Simulation summary

Task: estimate the r2SCAN+rVV10 result for the band of the bend of OH bonded to Si (mixed with the motion of the slab's own bonds; the lower in wavenumber of 2 such; one mode per cell) at the reacting site before the step O-H* + Si(nPr)Cl3 → O-Si(nPr)Cl2* + HCl on amorphous SiO₂ with a surface OH density of 4.1 nm⁻² (in-plane cell area of 1.5 nm²) (remark: not checked against measurements; one small patch, and a learned potential made the glass; less sure, as it couples to atoms that were held).
Answer: infrared intensity per cell for polarization perpendicular to the surface 20 km/mol